DFT results

NbPt₁₄Zn (P4/mmm, No. 123) | DFT (r2SCAN) | color coordinate L* 88 | redness (a*) -1 | CIELAB b* 4 | metric chroma C*ab 4
PrPtSn (P-62m) | DFT (r2SCAN) | color coordinate L* 76 | redness (a*) 6 | CIELAB b* 3 | metric chroma C*ab 7
Ni₂IrSn₄ (C2/m, No. 12) | DFT (r2SCAN) | color coordinate L* 77 | redness (a*) 0.00 | CIELAB b* 4 | metric chroma C*ab 4
SrAgGa6 (P4/mmm) | DFT (r2SCAN) | color coordinate L* 82 | redness (a*) -2 | CIELAB b* 0.00 | metric chroma C*ab 2
LiCuZn6 (Pmm2) | DFT (r2SCAN) | color coordinate L* 83 | redness (a*) -5 | CIELAB b* -8 | metric chroma C*ab 10
Sm2Ir3Ge5 (Ibam) | DFT (r2SCAN) | color coordinate L* 71 | redness (a*) 1 | CIELAB b* 0.00 | metric chroma C*ab 1
Nb₂RhZn (P4/mmm, No. 123) | DFT (r2SCAN) | color coordinate L* 83 | redness (a*) 3 | CIELAB b* 9 | metric chroma C*ab 9
L12 ScPd₃ | DFT (r2SCAN) | color coordinate L* 81 | redness (a*) -2 | CIELAB b* -10 | metric chroma C*ab 10
Hf₃Rh₄Al (P4/mmm, No. 123) | DFT (r2SCAN) | color coordinate L* 66 | redness (a*) 6 | CIELAB b* -3 | metric chroma C*ab 7
Sc3Pd7 (C2/m) | DFT (r2SCAN) | color coordinate L* 77 | redness (a*) -1 | CIELAB b* -1 | metric chroma C*ab 1
Ca2RuGa2 (Immm) | DFT (r2SCAN) | color coordinate L* 77 | redness (a*) 2 | CIELAB b* 1 | metric chroma C*ab 2
La₆SiP₂Te₃ (C2/m, No. 12) | r2SCAN+rVV10 | color coordinate L* 60 | redness (a*) -5 | CIELAB b* -6 | metric chroma C*ab 8